Calculated properties

PET-OMat-S+D3(BJ) (machine-learned potential) run on Mg2VBr6 in #12 finished: ΔEf = -1.53 eV/atom
DFT (r2SCAN) run on Zn4P2Sb3As3 in #1 finished: ΔEf = -0.07 eV/atom
DFT (r2SCAN) run on ordered Ge0.5Si0.5C in #40 finished: ΔEf = 0.87 eV/atom
MACE-MPA-0 (machine-learned potential) run on CdNb2O6 in C2/m finished: ΔEf = -2.44 eV/atom
PET-OMat-S (machine-learned potential) run on YNiB4 in #139 finished: ΔEf = -0.57 eV/atom
hybrid DFT (HSE06) run on Ba8Ir4Al3Ga in #160 finished: ΔEf = -0.42 eV/atom
DFT (LDA) run on Mo2IrCo in #123 (remark: doubtful: it includes the strain energy of another functional's geometry) finished: ΔEf = -0.14 eV/atom
DFT-PBEsol run on Sc2ZrCo3 in P4/mmm finished: ΔEf = -0.36 eV/atom
SevenNet-0 (machine-learned potential) run on Fe5Si in #123 (remark: doubtful: it relaxed to a cell whose proportions differ from the given one's by over 8%) finished: ΔEf = -0.19 eV/atom
LAK run on TaIrNi4 in #216 (remark: doubtful: it includes the strain energy of another functional's geometry) finished: ΔEf = -0.22 eV/atom
PET-MAD-S 1.6 (machine-learned potential) run on In4Al4N2AsP5 in #44 finished: ΔEf = -0.44 eV/atom
PET-OMat-S (machine-learned potential) run on Cr3Pd7 in #12 (remark: not the ground state) finished: ΔEf = -0.06 eV/atom
SevenNet-0 (machine-learned potential) run on Sr4SnP in P4/mmm finished: ΔEf = -0.76 eV/atom
PET-OMat-S (machine-learned potential) run on WPd7 in #139 finished: ΔEf = -0.09 eV/atom
DFT (r2SCAN) run on Cs2MgBr2Cl2 in #139 finished: ΔEf = -2.17 eV/atom
hybrid DFT (HSE06) run on V4InGaC2 in #187 (remark: doubtful: it includes the strain energy of another functional's geometry) finished: ΔEf = -0.54 eV/atom
hybrid DFT (HSE06) run on Ni2PdSn4 in P1 (remark: doubtful: it includes the strain energy of another functional's geometry) finished: ΔEf = -0.35 eV/atom
r2SCAN+rVV10+SOC run on TaW3 in Immm finished: ΔEf = -0.09 eV/atom
DFT (r2SCAN) run on Mg2LaY2 in #63 finished: ΔEf = -0.08 eV/atom
DFT-PBEsol run on Nb3AsS6 in P21/m finished: ΔEf = -0.83 eV/atom
r2SCAN-L run on Zr2Ta2Rh in #139 (remark: doubtful: it includes the strain energy of another functional's geometry) finished: ΔEf = -0.31 eV/atom
PET-OMat-S (machine-learned potential) run on Cr2GaN in #160 finished: ΔEf = -0.33 eV/atom
DFT-PBEsol run on Y3PTe2 in #164 finished: ΔEf = -1.54 eV/atom
DFT (r2SCAN) run on CrRu5Si4 in #123 (remark: not the ground state) finished: ΔEf = -0.54 eV/atom
MACE-MPA-0 (machine-learned potential) run on KTlCdSnTe4 in #23 finished: ΔEf = -0.50 eV/atom
SG4 run on CaPtSn in #189 (remark: doubtful: it includes the strain energy of another functional's geometry) finished: ΔEf = -0.89 eV/atom
PBEsol+SOC run on lithium metathioborate in #122 (remark: doubtful: it includes the strain energy of another functional's geometry) finished: ΔEf = -0.85 eV/atom
BEEF-vdW run on gadolinium niobate in #141 (remark: doubtful: it includes the strain energy of another functional's geometry) finished: ΔEf = -3.16 eV/atom
r2SCAN+SOC run on ScAgZnAl in F-43m finished: ΔEf = -0.35 eV/atom
DFT-PBEsol run on Cs2ZnCl4F in #123 finished: ΔEf = -1.56 eV/atom
DFT (LDA) run on Mg2TaN3 in #12 (remark: doubtful: it includes the strain energy of another functional's geometry) finished: ΔEf = -1.65 eV/atom
PET-OMAD-S+D3(BJ) (machine-learned potential) run on Bi2S2Te in #160 finished: ΔEf = -0.42 eV/atom